Calculated properties

Within ωB97M-V//r2SCAN+rVV10, the reaction O-H* + SiH3(nBu) → O-SiH2(nBu)* + H2 (SiH3(nBu) = butylsilane) on a-Al2O3 (7.2 OH/nm²) (1.11 nm² cell) (remark: not checked against measurements; one patch of a glass that a learned potential made; the slab has a lower form) is found to have a reaction energy before product desorption, relative to the separated reactants of -1.24 eV, a ΔE, separated reactants → separated products of -1.10 eV and a desorption energy of the gaseous by-product of 0.14 eV.
Within r2SCAN+rVV10//rev-vdW-DF2, the reaction RuO(Cp)* → RuO* + (Cp)* on Ru(0001) (remark: the same calculation in rev-vdW-DF2 missed its lab check; only an estimate, as no saddle converged) is found to have an Ea from the adsorbed reactant of 0.89 eV.
The Cl–vacancy pair moving on the O sublattice in bixbyite indium oxide [Ia-3] (path: the lowest for long-range travel, charge +3) was studied in HSE06 hybrid DFT (remark: a rival form or path lies close; not checked against measurements), where its lowest eigenvalue of the saddle-point elastic dipole tensor relative to the orientation-averaged ground state (positive for lattice expansion) equals -2.5 eV, its middle eigenvalue of ΔP = P_saddle − ⟨P_ground state⟩, with ⟨ ⟩ the average over orientations (positive for lattice expansion) equals 7.5 eV and its largest principal value of the saddle-point elastic dipole tensor relative to the orientationally averaged ground-state dipole tensor (positive for lattice expansion) equals 15.8 eV.
Within r2SCAN meta-GGA, an O atom (neighbours Ga at 1.83 Å (which has 5 O), Ga at 1.89 Å (4 O), Ga at 1.99 Å (6 O)) in non-crystalline In-Ga oxide of metal composition In:Ga = 1:5 (defect-free, quenched sample 2) (remark: not checked against measurements; a learned potential made the glass) is found to have an initial-state contribution to the O 1s binding energy shift from the average over O atoms in the defect-free film of -0.36 eV.
Within LAK ΔSCF on r2SCAN geometries, a Zn atom (neighbours O at 1.98, 2.07, 2.08 and 2.15 Å; H at 1.75 Å; nearest metal In at 2.97 Å; 1.75 Å from the defect) at an O vacancy holding two H (charge 0; as two H on metals; the missing O was bonded to 2 In and 1 Ga; nearest metals Ga at 1.8 Å, In at 2.1 Å, Zn at 3.0 Å, In at 3.2 Å and Zn at 3.4 Å) in amorphous In-Ga-Zn-O (In:Ga:Zn = 5:1:6) (remark: not checked against measurements; a learned potential made the glass; includes a lasting rearrangement of the glass) is found to have a Zn 2p BE shift vs. mean Zn BE of the defect-free film of -0.06 eV.
An O atom (bonded to 4 Zn; 3.02 Å from the defect) at an O vacancy (charge 0; the missing O was bonded to 1 In and 3 Zn; nearest metals In at 1.2 Å, Zn at 2.0 Å, Zn at 2.4 Å, Zn at 2.8 Å and Zn at 3.3 Å) in amorphous In-Ga-Zn-O (In:Ga:Zn = 3:1:1) was studied in r2SCAN meta-GGA (remark: not checked against measurements; a learned potential made the glass; with the core hole its sign may differ), where its initial-state contribution to the O 1s binding energy shift from the average over O atoms in the defect-free film equals 0.62 eV and its O 1s BE shift (initial state only, same atom, defective minus pristine) equals 0.24 eV.
Within rev-vdW-DF2//r2SCAN+rVV10, the reaction Cu* + 2 Cl* + 2 HBr(g) → Cu vacancy + CuBr2(g) + 2 HCl(g) at a top Cu atom (originally bonded to 4 Cl) on CuCl2(001) surface (1.67 nm² cell) (remark: r2SCAN+rVV10 missed its lab check on which materials etch; a lower magnetic state may exist; its electronic state is in doubt) is found to have an overall energy of reaction per atom etched of 2.34 eV.
COS adsorbed on hydroxylated m-ZrO2(-111), 4.5 bridging OH nm⁻² (coverage 0.75 per nm², intact) was studied in r2SCAN+rVV10 (remark: a bond of the surface opens), where its min. d(S–Zr), adsorbate S to surface Zr equals 2.75 Å, its min. d(O–Zr), adsorbate O to surface Zr equals 2.39 Å, its min. d(C–O), adsorbate C to surface O equals 1.35 Å, its shortest H···S hydrogen-bond distance (surface O-H donor) equals 2.52 Å, its largest change in S-C bond length on adsorption equals 0.166 Å and its largest change in C-O bond length on adsorption equals 0.079 Å.
Within HSE06 ΔSCF, a Ge atom (bonded to 1 H at 1.53 Å, 1 Si at 2.34 Å and 2 Ge at 2.46 to 2.48 Å; 0.5 Å into the Si0.25Ge0.75 from the interface) in a stack of relaxed-Si0.25Ge0.75(001)/SiO2 heterostructure (remark: atoms' shifts narrowly missed their lab check; one small model of the interface; the alloy is an ordered stand-in) is found to have a Ge 2p binding energy shift relative to the average inside the Si0.25Ge0.75 layer of 0.22 eV.
a twofold-coordinated N with a dangling bond (bonded to two Si) near Si3N4/Al0.25Ga0.75N interfaces on polar Al0.25Ga0.75N faces (2.7 Å into the amorphous Si3N4 from interface 1, the metal face, (0001), of Al0.25Ga0.75N against Si3N4, total charge 0, reaction: N• + H2 → N-H + H) was studied in LC-ωPBE (remark: one path at one site in one model; the dangling bond's spin starts on another atom; the released atom ends up bonded, not free; more than one step, with one saddle converged; not checked against measurements), where its forward activation energy equals 0.31 eV and its reverse reaction barrier equals 2.09 eV.
N on C's site next to N on C's site in 4H-SiC [P63mc] (4H polytype, charge 0, Cs symmetry, local vibrational mode: the 2nd highest of 2, in a phonon gap) was studied in RPBE at r2SCAN's lattice (remark: its lab check passed, but had no case like this), where its harmonic vibrational frequency equals 653 cm⁻¹.
A Si atom (bonded to 3 N, and to Ni of the surface) of intact adsorbed SiH(NMe2)3 on bare NiSi(010), in the setting Pnma, whose b is the shortest axis (coverage 0.89 per nm²) was studied in r2SCAN+rVV10 (remark: the thin slab distorts; the surface is metastable, as it has a lower form; at best metastable, as a reacted form is lower), where its Si-N bond length (min) equals 1.71 Å, its longest Si-N bond distance equals 1.95 Å, its bond length between adsorbate Si and surface Ni equals 2.29 Å and its height z (z = 0 at the top heavy atom of the adsorbate-free surface) equals 2.5 Å.